First-principles data

Q: What does r²SCAN+rVV10 give for rhombohedral RbKB2Br8 (space group R-3, no. 148)?
A: The effective mass of electrons in the (001) plane is 1.4 m_e and the electron effective mass along [001] is 1.7 m_e.

Q: What does r2SCAN give for hexagonal Hf6Sn2P (space group P-62m, no. 189)?
A: The CIE 1976 lightness is 80, the a* value is -6, the b* (CIELAB color) is 10 and the CIELAB chroma C* is 12.